When BaNiScS3 (P-1) is calculated with r2SCAN meta-GGA, the elastic constant (C44) is 34.1 GPa, the elastic constant (C55) is 34.2 GPa, the elastic constant (C66) is 48.5 GPa, the elastic constant (C14) is 1.4 GPa, the elastic constant (C15) is 1.3 GPa and the elastic constant (C16) is -1.0 GPa.
We ran r2SCAN meta-GGA on La3In4Ga2 (C2/m) and found that its elastic constant (C44) is 36.6 GPa, its elastic constant (C55) is 32.2 GPa, its elastic constant (C66) is 55.2 GPa, its elastic constant (C15) is -10.9 GPa, its elastic constant (C25) is -3.3 GPa and its elastic constant (C35) is -16.2 GPa.
When K3InP2 (No. 72) is calculated with r2SCAN+rVV10, the elastic constant (C44) is 8.8 GPa, the elastic constant (C55) is 13.9 GPa and the elastic constant (C66) is 15.0 GPa.
We ran r2SCAN+U on Fe3TiSn2(PO4)6 (No. 146) and found that its elastic constant (C11) is 112 GPa, its elastic constant (C12) is -2.5 GPa, its elastic constant (C13) is 57.7 GPa, its elastic constant (C33) is 178 GPa, its elastic constant (C44) is 40.7 GPa and its elastic constant (C14) is -2.1 GPa.